compound & space group & case & theory & result \\
\hline
monoclinic Sc2C3N6 & No. 12 & neutral V_Sc center, 33-atom cell, from the pure elements & SevenNet-l3i5 (machine-learned potential) & formation energy 7.69 eV \\
tetragonal Sc3VRu4 & No. 123 & Hf_Sc center (14-fold site), 1 in 12 & r2SCAN meta-GGA & lattice constant a 3.126 Å; lattice constant c 12.72 Å; mean distance from the doped site to its 14 nearest neighbours 2.922 Å; change in volume per atom 0.320 % \\
modified-fluorite RuO2 & - & Ag_Ru center, 1 in 8 & r2SCAN meta-GGA & substitution energy 3.22 eV \\
tetragonal ordered Hf0.5Zr0.5NbSn & No. 107 & - & r2SCAN meta-GGA & density of states within about 0.2 eV of the Fermi level 0.491 states/eV per atom \\
hexagonal Nb4ZnSnC2 & No. 187 & neutral V_C center, 32-atom cell, from the pure elements & r2SCAN meta-GGA & formation energy 2.73 eV \\
VMoN2 & P-6m2 & (11-20) surface, 5.6 Å film & r2SCAN+D3(BJ)-ATM & density of states within about 0.2 eV of the Fermi level 0.662 states/eV per atom \\
Ba2AlSbO6 & Fm-3m & Zn substituting for Al, 1 in 4 & mBJ & computed widest gap near the Fermi level 3.110 eV; computed gap between filled and empty levels 0.000 eV \\
orthorhombic ScPtGa & No. 62 & - & WC & density of states within about 0.4 eV of the Fermi level 0.536 states/eV per atom \\